HfZr₂NbN₄ [P6̄m2, no. 187] by MACE-MPA-0 (machine-learned potential) -> elastic constant C44 139.6 GPa